reaction Ir(cod)(Cp)* + O* → Ir(Cp)* + cyclo[CH(O)CH2CH2CHCHCH2CH2CH]* on Ir(211), cod: 1,5-cyclooctadiene by r2SCAN+rVV10//rev-vdW-DF2 (remark: the same calculation in rev-vdW-DF2 missed its lab check; a much lower path may exist; only an estimate, as no saddle converged) → activation barrier with respect to the separately adsorbed reactants 5.61 eV
3C-SiC (F-43m) at a substitutional Bi doping level of 4.5×10²⁰/cm³ (0.926% of Si sites), periodic array of neutral dopants, at the undoped r2SCAN lattice by r²SCAN (remark: the same calculation in HSE06 missed its lab check) → relative SOC correction to m_opt for the undoped host with rigid bands at the same electron concentration n 0.0 %
interstitial oxygen in amorphous indium gallium zinc oxide (In:Ga:Zn = 1:1:2), at a site where it rests at charge 0 as a peroxide ion, with O bonded to Ga at 1.97 Å, Ga at 2.05 Å, and O bonded to Ga at 1.92 Å, Zn at 1.95 Å, Fermi level at the conduction band minimum, against ½O2 by HISS (remark: a learned potential made the glass; not checked against measurements, and a related check on crystals missed; a single hole may be bound too weakly; one site in one model; includes a lasting rearrangement of the glass) → E_form, charge state -1 0.10 eV
two-atom system of uncharged Al and Hg in free space, lowest electronic state found, relative to the separate atoms by scalar-relativistic LDA (remark: not checked against measurements) → interatomic potential at 2 Å 1.013 eV, interatomic potential at 2.2 Å -0.153 eV, interatomic potential at 2.4 Å -0.591 eV, interatomic potential at 2.6 Å -0.692 eV
beta-gallium sesquioxide, gallium self-interstitial (Ga(i)), net spin 0 μB at charge +3 and 1 μB at charge +2 by DD-r2SCAN + one-dimensional multiphonon theory with HSE06 coupling (remark: one charge is never the lowest (negative U); from an extrapolated curve; near or past the s-wave limit, so it only shows fast capture; such values missed their lab check badly, and real capture can be far faster) → electron capture cross section by direct multiphonon emission at 300 K for the defect in charge state +3 1.6e-11 cm²
bare Ru(0001), C atom (in C2H5; bonded to 3 H and C) of the adsorbed product of the step ZnEt2 → ZnEt* + Et*, coverage 0.99 per nm² by RPBE ΔSCF on r2SCAN+rVV10 geometries (remark: not checked against measurements; the product may have lower forms) → shift in carbon 1s binding energy from that of C bonded to 3 H and C in diethylzinc (DEZ) vapor, once the pre-adsorption surface work function is added -1.00 eV
SiO2 (amorphous, Si-CH3 coverage 4.1 nm⁻²), N atom (in a molecule with no bond to the surface; bonded to 2 C) of intact adsorbed 1,2,4-triazole, coverage 0.69 per nm² by HSE06 ΔSCF on r2SCAN+rVV10 geometries (remark: not checked against measurements; one small patch, and a learned potential made the glass) → core-level N 1s binding-energy shift (relative to N bonded to 2 C in gaseous triazole) -1.59 eV
HfCl4 on clean NiO(100), coverage 0.73 per nm², intact by r2SCAN+rVV10 (remark: no Hubbard U) → Q_Bader(adsorbate), net -0.11 e, ΔE_vac on adsorption 0.47 eV, size of the Hirshfeld-partitioned spin moment on the adsorbed species 0.01 Bohr magnetons
the aqueous conversion of [Ca(H2O)8]²⁺ (dodecahedral, singlet) to [Ca(H2O)8]²⁺ (square antiprismatic, singlet) by ωB97M-V/SMD//B3LYP-D4 with 12 explicit outer waters and a learned potential's vibrations (remark: not checked against measurements; unsure by about 10 kJ/mol) → Gibbs energy change under standard-state conditions at 25 °C 11.0 kJ/mol
otherwise H-saturated Si(110) surface, band of the Si-H stretch of SiH3 bonded to Ge (2 modes per cell) at the reacting site after the step Si2H6(g) → SiH3* + SiH3* (at two bonded surface atoms (bare Ge and bare Ge)), 1.3 nm² cell by PBEsol (remark: not checked against measurements; the product may have lower forms; rough, from few k-points) → I_IR per cell (in-plane, x + y) 370 km/mol
vapor-phase elimination of atomic H from AlH2(SH) to give AlH(SH) by B2GP-PLYP-D3(BJ)//ωB97X-D3(BJ) (remark: not checked against measurements) → bond dissociation energy at 0 K 3.47 eV
V_O in a-InGaZnO4, 168-atom sample no. 1 by r²SCAN (remark: a learned potential made the glass; not checked against measurements) → migration energy for long-range transport measured from the global-minimum site, charge state +2 1.54 eV
HfO2 (Pbcn, SG 60), stress-free by r²SCAN → smallest of the three pseudocubic lattice parameters 4.905 Å, pseudocubic lattice parameter b_pc, with a_pc ≤ b_pc ≤ c_pc 5.222 Å, length of the longest pseudocubic cell edge 5.740 Å
reaction SiCl* → Cl* + Si* on Si-terminated hexagonal MoSi2(10-11) by optB88-vdW//rev-vdW-DF2 (remark: the same calculation in rev-vdW-DF2 missed its lab check) → energy barrier for the surface reaction from the adsorbed initial state 0.70 eV
isolated W adatom on an unsupported WSi2N4 monolayer by HSE06 (remark: such values missed their lab check) → E(+/0) - E_VBM 0.99 eV, E_CBM - E(+/0) 1.65 eV, (+1/0) charge transition level relative to the vacuum level -4.50 eV, E(0/-) - E_VBM 2.07 eV, E_CBM - E(0/-) 0.56 eV, (0/-1) charge transition level relative to the vacuum level -3.41 eV
SiH2(NMe2)2 adsorbed on bare NiSi(010), in the setting Pnma, whose b is the shortest axis, coverage 0.89 per nm², intact by vdW-DF2 (remark: not checked against measurements; the thin slab distorts; the surface is metastable, as it has a lower form) → adsorption energy, negative when adsorption is favourable -0.58 eV